Computed values

Crystal  Case  Functional  Remark  Spin-spin dipolar zero-field splitting parameter D [MHz]  Unsigned ZFS E value (electron spin dipolar term only) [MHz]
4H-SiC  vacancy–C defect pair (V_Si–C_Si), 4H crystal, complex on hexagonal (h) and cubic (k) silicon sites, Q = -1, electron spin 3/2, roughly Cs geometry  DD-PBE0 on HSE06 geometries  such values missed their lab check; not corrected for spin contamination; values under 150 MHz may be the supercell's; D's sign means little  345  111